monoclinic Y2O3, under an applied pressure of 5 GPa
functional: GLLB-SC
calculated band gap: 7.46 eV
experimental value: Y2O3 (cubic, Ia-3) at ambient pressure: band gap 5.6 eV